Calculated properties

Crystal, Case, Method, Remark, Result
amorphous SiO2 with 4.1 OH per nm², "MoCl5 adsorbed on a full inhibitor layer of pivalic acid (bound by tBuCOOH + OH* → C5H9O2* + H2O; 2.8 per nm²), 1.45 nm² cell", transition-state theory on HSE06-D3(BJ)//r2SCAN+rVV10, not checked against measurements; one patch of a glass that a learned potential made; the slab has a lower form; with estimated vibrations, Arrhenius activation energy of molecular desorption (400 °C) 0.91 eV; log10 of the rate constant of molecular desorption in s⁻¹ (250 °C) 8.8; log10 of the rate constant of molecular desorption in s⁻¹ (400 °C) 10.8; log10 of the rate constant of molecular desorption in s⁻¹ (550 °C) 12.0
a-Si3N4 with 4.3 NH2/nm² and 4.3 NH/nm², "Mo(CO)6 adsorbed on a full inhibitor layer of pivalic acid (bound by tBuCOOH + NH2* → C5H9O2* + NH3; 3.4 per nm²), less one molecule per cell,, A = 1.16 nm² per cell", transition-state theory on ωB97M-V//r2SCAN+rVV10, not checked against measurements; one patch of a glass that a learned potential made; the slab has a lower form; with estimated vibrations, Arrhenius activation energy of molecular desorption (250 °C) 0.55 eV; log10 of the rate constant of molecular desorption in s⁻¹ (150 °C) 9.9; log10 of the rate constant of molecular desorption in s⁻¹ (250 °C) 11.1; log10 of the rate constant of molecular desorption in s⁻¹ (350 °C) 12.0
clean W(110), "tetraisopropoxohafnium adsorbed on a full inhibitor layer of acetylacetone (enol) (bound by Hacac → C5H7O2* + ½ H2; 2.7 per nm²), A = 1.48 nm² per cell", transition-state theory on r2SCAN+rVV10, not checked against measurements; with estimated vibrations, Arrhenius activation energy of molecular desorption (250 °C) 0.81 eV; log10 of the prefactor of molecular desorption in s⁻¹ (250 °C) 19.9; log10 of the rate constant of molecular desorption in s⁻¹ (150 °C) 10.2; log10 of the rate constant of molecular desorption in s⁻¹ (250 °C) 12.1